Computed values

Task: estimate the r²SCAN result for bulk InAs (F-43m) in which 3.12% of the arsenic sites are occupied by nitrogen (impurity density 5.6×10²⁰ cm⁻³) (periodic array of neutral dopants, at the undoped r2SCAN+rVV10 lattice, site symmetry -43m) (remark: not checked against measurements).
Answer: mean nearest-neighbor distance of N 2.260 Å, displacement of N from the lattice site 0.00 Å and mean nearest-neighbor distance of the replaced atom in the undoped host 2.634 Å